Computed values

Mo4ReS8Se2 (space group #8), two-dimensional (2D) nanosheet, 2 layers by rVV10 => work function 4.35 eV
Y6AlSb2 (space group #189) by HSE06 => density of states within about 0.4 eV of the Fermi level 0.917 states/eV per atom
Ta3As (space group P1), neutral As interstitial, 32-atom cell by PBEsol => density of states within about 0.4 eV of the Fermi level 0.564 states/eV per atom
TiMnFePt (space group F-43m), (110) surface, 4.2 Å film by PET-OMat-S (machine-learned potential) => surface energy 1.87 J/m2
scheelite-type lutetium vanadate, Sr on the Lu site, 1 in 4 by r2SCAN => largest spin moment on one atom 0.161 μB
As4O2SeS3 (space group #8) by r2SCAN+D3(BJ) => formation energy -0.47 eV/atom
Pb2HfNbO6 (space group #107), neutral missing O atom (site 3 of 3), 30-atom cell, from the pure elements by LDA (remark: doubtful: it includes the strain energy of another functional's geometry) => formation energy 5.66 eV
InAl5Sb6 (space group #156), Ge on the In site, 1 in 4 by SevenNet-l3i5 (machine-learned potential) => substitution energy 0.60 eV
Ca5Zn2Al (space group #69), Hg on the Zn site, 1 in 8 by HSE06 => substitution energy -0.69 eV
SnPt11Al4 (space group Pm), far pair by SevenNet-l3i5 (machine-learned potential) (remark: doubtful: this method may have relaxed the cell to another structure than the given one) => interaction energy of the pair (negative for attraction) -0.262 eV
beta-molybdenum diboride, Sc on the Mo site, 1 in 8 by rev-vdW-DF2 => density of states within about 0.4 eV of the Fermi level 0.255 states/eV per atom
ordered CrAl0.5In0.5Se3 (space group #8) by MS-B86bl => largest spin moment on one atom 3.103 μB
Sc2Co2Si (space group C2/c), (010) surface, 10.0 Å film by HSE12s => density of states within about 0.2 eV of the Fermi level 0.569 states/eV per atom
Fe2Pt2Ni5, (100) film, about 12 Å thick (on the ordered crystal's own axes), with Pd for the outermost Ni by BEEF-vdW => density of states within about 0.2 eV of the Fermi level 0.975 states/eV per atom, spin polarisation near the Fermi level -62.53 %, largest spin moment on one atom 2.880 μB
TiTaCr4 (space group F-43m), Hf substituting for Ti, 1 in 4 by TM => density of states within about 0.4 eV of the Fermi level 0.722 states/eV per atom
Pd3Ag (0001) surface (space group #194), 9.1 Å film by PBEsol => work function 5.19 eV
ordered In0.2Al0.8N (space group #82), C on the N site (next to 3 Al and 1 In), 1 in 20 by r2SCAN+D3(BJ)-ATM (remark: doubtful: the cell isn't fully relaxed) => net spin moment of the cell 1 μB, largest spin moment on one atom 0.415 μB
V2W (space group #227), Mn on the vanadium site, 1 in 16 by r2SCAN+rVV10 (remark: doubtful: it includes the strain energy of another functional's geometry) => substitution energy 0.28 eV
BeGeAs2 (110) surface (space group #122), 3.8 Å film by LDA (remark: doubtful: it includes the strain energy of another functional's geometry) => surface energy 0.94 J/m2
WSTe (space group #8), neutral missing S atom (site 3 of 4), 24-atom cell, from the pure elements by rVV10 => formation energy 3.25 eV
CaSeO4 (calcium selenate) (space group #88), neutral missing O atom, 24-atom cell by PBEsol => calculated widest gap near the Fermi level 2.975 eV, calculated gap between filled and empty levels 2.975 eV
Sr4MnRe3Si4 (space group I-42m) by r2SCAN+rVV10 (remark: not the ground state) => formation energy -0.30 eV/atom
1T-niobium(IV) selenide, Ni on the Nb site, 25% Ni by GFN1-xTB (tight binding) => density of states within about 0.4 eV of the Fermi level 0.982 states/eV per atom
Mg2Zn2S3Se (space group R3m), Ga substituting for Zn (next to 4 S), 1 in 8 by PBEsol (remark: doubtful: the moment doesn't fit the electron count, so bands are partly filled on this k-mesh) => net spin moment of the cell 0.677 μB, largest spin moment on one atom 0.156 μB
In3Au4Sb3Bi2 (space group #8), neutral Sb on the In site (site 1 of 3), 36-atom cell, from the pure elements by PBEsol => formation energy 0.62 eV
Nb3CN2 (10-10) surface (space group #189), 4.4 Å film by N12 (remark: doubtful: it includes the strain energy of another functional's geometry) => surface energy 2.87 J/m2
Y2MnSnO6 (space group R3) by r2SCAN+rVV10 => largest spin moment on one atom 4.302 μB
K2TiWN4 (space group #82), neutral missing K atom (site 1 of 2), 40-atom cell, from the pure elements by TM (remark: doubtful: it includes the strain energy of another functional's geometry) => formation energy 3.02 eV
ordered Rb1.5K0.5NaBi (space group #156) by HSE06 => calculated widest gap near the Fermi level 0.394 eV, calculated gap between filled and empty levels 0.394 eV
KLiS (11-20) surface (space group #194), 8.3 Å film by PBEsol => calculated band gap 2.45 eV
W4MoO12 (space group #139), Ta on the W site, 1 in 8 by r2SCAN (remark: doubtful) => substitution energy -2.85 eV
HfTiPtS6 (space group #156), neutral S on the Pt site, 36-atom cell, from the pure elements by r2SCAN (remark: doubtful: it includes the strain energy of another functional's geometry) => formation energy 2.97 eV